Calculated properties

crystal & case & method & remark & EB(Ir 4f7/2) (EF = 0, calibrated to one experimental line) [eV] & XPS chemical shift of Ir 4f7/2 from the substrate component [eV] \\
\hline
0.25 ML O(fcc)/Ir(111)-(2×2) & surface Ir atom (bonded to 9 Ir, and to F of the adsorbate; 1.3 Å below the adsorbate-free surface's top heavy atom) beside reacted HF (split into F (on Ir) and H (on O)), at a coverage of 0.98/nm² & RPBE ΔSCF on r2SCAN+rVV10 geometries & its lab check passed, but had no case like this; other products may be lower & 60.71 & -0.10 \\